Computed values

Crystal & Space group & Case & Method & Remark & Result \\
\hline
Pd2SeS3 & P21 & bismuth-on-selenium substitution (BiSe), 1 in 4 & rVV10 & - & substitution energy 0.31 eV \\
Mg3ZnO4 & Imm2 & (100) surface, 7.0 Å film & r2SCAN+D3(BJ) & - & conduction band minimum below the vacuum level 2.41 eV \\
TiBi & P4/nmm & two-dimensional crystal, 3 layers & DFT-LDA & - & electron work function 4.57 eV \\
TiAlN2 & I-42d & gallium-on-aluminum substitution (GaAl), 1 in 8 & DFT (PBEsol) & - & D(E) averaged from about 0.4 eV below to about 0.4 eV above EF 0.538 states/eV per atom \\
K4Re2OCl10 & Fmmm & - & r2SCAN meta-GGA & not the ground state & computed electronic gap between occupied and empty levels 0.487 eV \\
CaZrIr4Si4 & P4/mmm & bismuth-on-silicon substitution (BiSi) (site 2 of 2), 1 in 16 & DFT (PBEsol) & - & D(E) averaged from about 0.4 eV below to about 0.4 eV above EF 0.311 states/eV per atom \\
YFe2O4 & C2/m & neutral native iron interstitial (Fe_i), 28-atom cell, from the pure elements & r2SCAN+rVV10 & doubtful: it includes the strain energy of another functional's geometry & E_form 2.18 eV \\
Ti2CoNi2Si10 & R-3m & neutral silicon vacancy defect (VSi) (next to 1 Co, 3 Ni and 6 Si), 45-atom cell, from the pure elements & r2SCAN meta-GGA & - & E_form 1.65 eV \\
MgCo2P2 & I4/mmm & In substituting for Mg, 1 in 5 & PET-OMat-S (machine-learned potential) & - & substitution energy 1.74 eV \\
Mn3Fe4 & I4/mmm & (101) facet, 8.2 Å film & r2SCAN+rVV10 & doubtful: the cells may differ in a second way, such as a distortion that only some of them made, so their differences needn't come from the stated change & electron work function 3.87 eV \\
CaZnAsCl & R-3m & two-dimensional crystal, 2 layers & HSEsol & - & conduction band minimum below the vacuum level 3.58 eV \\
Y2RhAl8 & P4/mmm & neutral helium in an interstitial position (He_i), 33-atom cell, from the pure elements & r2SCAN meta-GGA & - & E_form 1.39 eV \\
LuMoO4Cl & P-1 & - & HSE06 hybrid DFT & - & computed electronic band gap 4.26 eV \\
Hf4SnC2As & P-6m2 & neutral native tin interstitial (Sn_i), 32-atom cell, from the pure elements & DFT (PBEsol) & - & E_form 5.74 eV \\
La2Cu2GeSn & P-6m2 & - & PET-MAD-S 1.6 (machine-learned potential) & - & lowest optical-branch frequency at the BZ center (negative for an imaginary mode) 54.45 cm^-1 \\
sodium cyanamide (Na2CN2) & C2/m & (100) facet, 7.1 Å film & DFT (PBEsol) & - & conduction band minimum below the vacuum level 1.77 eV \\